Simulation summary

| crystal | symmetry | system | theory | remark | result |
|---|---|---|---|---|---|
| hydroxylated (-111) face of monoclinic-phase ZrO₂ bearing 4.5 bridging OH groups per square nanometer | - | surface O atom (bonded to H and Zr, and to Hf of the adsorbate; 0.4 Å above the adsorbate-free surface's top heavy atom) beside intact adsorbed HfCp(NMe2)3, at a coverage of 0.75/nm² | PBEsol ΔSCF on r²SCAN+rVV10 geometries | its lab check passed, but had no case like this; partly dissociated, with a bond stretched by over 18%; at best metastable, as a reacted form is lower; a bond of the surface opens | O 1s binding energy (referenced to the vacuum level of the adsorbate-free surface, calibrated to one measured line) 536.03 eV; O 1s BE shift from the substrate signal 1.20 eV |
| bare Ir(111) | - | ordered monolayer of the alcohol C4H10O (R-OH → RO* + ½ H2, R = butyl), 5.24 molecules per nm², 1 per cell | rev-vdW-DF2 | not checked against measurements | φ (uncoated substrate) 5.79 eV |
| wurtzite GaN | P6₃mc | Ca_Ga–Be_Ga center, net magnetization 1 μB (q = +1), 0 μB (q = 0) | HISS | the carrier changes its orbital on the way; such barriers missed their lab check, and real ones can be far lower | classical electron capture barrier at charge +1 from the configuration coordinate diagram 1.09 eV; Marcus barrier for electron capture in charge state +1 0.93 eV; Marcus-theory energy barrier to hole capture, initial charge 0 0.03 eV |
| ZB InP | - | Ga_P, charge 0, spin 1, about C3v symmetry, nucleus: In with 4 P at 2.56 Å, 6.46 Å from the atom with the most spin, mean of 6 alike | PBEsol on HSE06 geometries | the ground state is unsure; the isotropic part lacks core polarization | A_iso(¹¹⁵In) 22.0 MHz; anisotropic ¹¹⁵In hyperfine interaction constant b (A∥ = a + 2b) 3.81 MHz |
| reaction Al(CH3CH(CH2)CH3)(Me-amd)* → Al(Me-amd)* + CH3CH(CH2)CH3* on Al-terminated NiAl(100) | - | Me-amd: N,N'-dimethylacetamidinate | RPBE//rev-vdW-DF2 | this method puts whole depositions too far uphill | ΔE of reaction with adsorbates at infinite separation 0.14 eV |
| step HCOOH* → COOH* + H* on DMBD-precovered Ru(10-15) (1.2 DMBD/nm²) | - | 1.69 nm² cell, dmbd: 2,3-dimethylbutadiene | optB88-vdW//rev-vdW-DF2 | not checked against measurements; an adsorbed state may be short-lived | ΔE of reaction with adsorbates at infinite separation -0.61 eV |
| ZrN | Fm-3m | vacancy-mediated migration of Cd, occupying the Zr lattice site, associated with a missing Zr atom | r2SCAN | this method missed its lab check | activation energy for diffusion with a frozen-in vacancy concentration 3.99 eV |
| V_O+H complex in a-InWO with In:W = 5:1 | - | Fermi level at Ec, μ referenced to ½E[O₂] and ½E[H₂] | HISS | a learned potential made the glass; not checked against measurements; single trapped electrons weren't searched, and may be lower in hybrids; some of its traps are shallow in r2SCAN, and may ionise in a larger cell | root-mean-square deviation of the formation energy from its site average, charge -1 0.47 eV |